First-principles data

Formula	Symmetry	Case	Method	Residual resistivity [μΩ cm]	Residual resistivity per defect concentration [μΩ cm per % of sites]
RuAl	Pm-3m	randomly placed Mg atoms on Ru sites, 6.1 per 100 lattice sites, or 12% of the Ru sites, atoms at rest, averaged over directions	PBEsol + Kubo-Greenwood	57.9	9.4